DFT results

Within DFT (LDA), Mg-doped anatase TiO2 with 1 Mg substituting for Ti and 1 oxygen vacancy per 16 formula units (lowest arrangement found, stress-free, space group Pm, the ideal anatase cell's axes a ≤ b) (remark: not checked against measurements; includes local shifts around the defects) is found to have an average Ti polar off-centering along a of 0.000 Å, a b component of the average Ti polar displacement of 0.001 Å and a polar displacement parallel to c averaged over titanium sites of 0.003 Å.

oxygen-deficient Al-doped rutile TiO2 (2 Ti-site Al and 1 O vacancy in 16 f.u.) (lowest arrangement found, (100) film clamped to the lattice of RuO2, space group P1, the ideal rutile cell's axes) was studied in DFT-PBEsol (remark: not checked against measurements; the rutile cell can't hold a distortion that may lower it; undoped rutile TiO2 comes out much too soft; includes local shifts around the defects), where its average Ti polar off-centering along a equals 0.044 Å, its b component of the average Ti polar displacement equals 0.042 Å and its polar displacement parallel to c averaged over titanium sites equals 0.119 Å.

oxygen-deficient Sr-doped rutile TiO2 (1 Ti-site Sr and 1 O vacancy in 8 f.u.) (lowest arrangement found, stress-free, space group Cm, the ideal rutile cell's axes a ≤ b) was studied in DFT (LDA) (remark: not checked against measurements; its symmetry isn't settled; undoped rutile TiO2 comes out much too soft; includes local shifts around the defects), where its average Ti polar off-centering along a equals 0.012 Å, its b component of the average Ti polar displacement equals 0.012 Å and its polar displacement parallel to c averaged over titanium sites equals 0.011 Å.

Within DFT-PBEsol, La-doped rutile TiO2 with 1 La replacing Ti and 1 interstitial Li per 8 formula units (lowest arrangement found, stress-free, space group P1, the ideal rutile cell's axes a ≤ b) (remark: not checked against measurements; the rutile cell is partly reconstructed; undoped rutile TiO2 comes out much too soft; includes local shifts around the defects) is found to have an average Ti polar off-centering along a of 0.061 Å, a b component of the average Ti polar displacement of 0.093 Å and a polar displacement parallel to c averaged over titanium sites of 0.033 Å.